Computed values

r2SCAN predicts that NaMg4Ta4WRu2 (P4/mmm) has a net spin moment of 0.00 Bohr magnetons per atom. r2SCAN predicts that a H interstitial defect in Zr6Ni16Ge7 (Fm-3m) has a net spin moment change of the simulation cell after inserting one hydrogen atom of 0.00 Bohr magnetons. HSE06 gives ZnSnSbP (Cc) a theoretical minimum direct energy gap of 0.93 eV and a theoretical band gap with SOC of 0.85 eV. r2SCAN+rVV10 predicts that AlTaMoO6 (Cmmm) has an average volume per atom of 10.5 Å^3/atom. G0W0 with spin-orbit coupling predicts that CsZnIn2As3 (P42/mmc) has a theoretical band-gap energy of 0.35 eV. SCAN predicts that Mg2SeS (Pmmn) has a net spin moment of 0.00 Bohr magnetons per atom. r2SCAN predicts that SrZrN2 (R-3m) has a clamped-ion permittivity ε_∞ computed with the r2SCAN functional of 9.07. r2SCAN gives FeNi8Ga3 (P4/mmm) an average volume per atom of 11.2 Å^3/atom. r2SCAN+U gives ZnMnAs2O7 (P2_1/c) an average volume per atom of 12.2 Å^3/atom. r2SCAN gives CaCu2O4 (I4_1/a) a modulus of rigidity of 60 GPa and an E of 156 GPa. HSE06 gives Pb5O6 (R3c) a theoretical minimum direct energy gap of 2.68 eV. r2SCAN predicts that La3Mg3Ni2Cu (P-62m) has a net spin moment of 0.00 Bohr magnetons per atom. r2SCAN+rVV10 predicts that Nb5S8 (P312) has a formation enthalpy of -1.33 eV atom⁻¹. r2SCAN gives Y5Ir13 (P-6m2) a formation enthalpy of -0.74 eV atom⁻¹. r2SCAN gives GaAlSb2 (I-42d) a compression modulus of 55 GPa. r2SCAN gives the (111) surface plane of LiLa4Ni (F-43m) (alternative termination, non-spin-polarized) an E_surf of 0.79 J/m^2. RPBE predicts that the (001) surface plane of Ni4GeSi3 (Pm) (slab: large) has an E_ad of Cl using RPBE of -1.27 eV, a ΔE_OH* (RPBE) of -1.12 eV and an E_ads(Cl) − E_ads(OH) (RPBE) of -0.15 eV. HSE06+D3 predicts that B35C2N35 (Pmm2) has an average volume per atom of 8.9 Å^3/atom. r2SCAN predicts that the (101) surface plane of Ti15Sn4WO40 (P1) has an E_surf of 1.05 J/m^2. r2SCAN predicts that Ru7RhSi8 (Pm-3m) has a density of 8.63 g/cm3, a decomposition energy (negative if stable) of 59 meV/atom, a cohesion energy of 6.05 eV atom⁻¹ and a total density of states (TDOS) at E_F of 0.26 per eV per atom. r2SCAN+rVV10 gives KBiTeS (P21/c) a theoretical band-gap energy of 1.49 eV. r2SCAN+rVV10 predicts that RbCuSiS3 (C2/m) has a modulus of rigidity of 6 GPa and an E of 16 GPa. r2SCAN predicts that YHfF7 (P2_1) has a theoretical minimum direct energy gap of 7.61 eV. r2SCAN gives Na3LaH2O2 (Pmma) a density of 3.35 g/cm3, a decomposition energy (negative if stable) of 40 meV/atom and a cohesion energy of 3.74 eV atom⁻¹. DD-RSH-CAM with spin-orbit coupling predicts that LaAl2N3 (Cmc2_1) has a theoretical band-gap energy of 3.22 eV. r2SCAN gives Cd15ZnSe16S16 (R3) a shallow-donor binding energy in the hydrogenic effective-mass approximation of 39.6 meV, an effective donor Bohr radius a_D of 12.3 Å, a shallow-acceptor binding energy (hydrogenic effective-mass model) of 43.3 meV, an effective acceptor Bohr radius a_A of 11.3 Å and an ε_static (point-charge screening) of 14.9. r2SCAN+U gives CaLaNiTaO6 (P2_1) a formation enthalpy of -3.12 eV atom⁻¹. r2SCAN gives the (13-3) surface plane of Be2PN3 (Cc) (remark: may be polar) an E_surf of 2.50 J/m^2. r2SCAN predicts that MnTa3S6 (P6_322) has a modulus of rigidity of 55 GPa and an E of 135 GPa. HSE06 gives MgSn2Se5 (P2/c) a theoretical band-gap energy of 0.88 eV. r2SCAN gives CsTi3O6 (C2/m) (remark: the magnetic order is undecided) a net spin moment of 0.10 Bohr magnetons per atom. r2SCAN+rVV10 gives the (101) surface plane of As4S3 (Pnma) an E_surf of 0.16 J/m^2.